| compound | space group | method | Debye temperature from elastic constants [K] |
|---|---|---|---|
| Ba2Ag2SeTeH2 | P4mm | HISS+SOC | 215.3 |
| rhombohedral SrB2HfO6 | R-3c, rhombohedral | DFT-PBEsol | 407.4 |
| monoclinic CsRbBi2S4 | C2, monoclinic | DFT-PBEsol | 131.0 |
| Zn5S4Te | Imm2 | PET-OMAD-S+D3(BJ) (machine-learned potential) | 315.8 |
| AgCuAl2Se4 | I-4 | DFT-PBEsol | 256.6 |
| Cu3YAl2O6 | C2/m | DFT-PBEsol | 510.5 |
| CdZnSnSe4 | I-4 | DFT-PBEsol | 203.1 |
| orthorhombic PtCu2Al4 | Cmmm, orthorhombic | DFT-PBEsol | 434.6 |
| NaRb2TeF | P4/mmm | DFT-PBEsol | 191.7 |
| Cd2Zn3SSe4 | R3m | DFT-PBEsol | 238.0 |
| orthorhombic WAu5 | Cmmm, orthorhombic | DFT-PBEsol | 191.0 |
| monoclinic Mg2RhAl2In | C2/m, monoclinic | PET-MAD-S 1.6 (machine-learned potential) | 400.9 |
| monoclinic Pb6S5Te | C2/m, monoclinic | DFT-PBEsol | 214.2 |
| H4SnNBr3 | R3 | GAM | 124.5 |
| orthorhombic As2S2Se | Pnnm, orthorhombic | DFT-PBEsol | 310.3 |
| rhombohedral BeCd4S2Se3 | R3m, rhombohedral | DFT-PBEsol | 161.2 |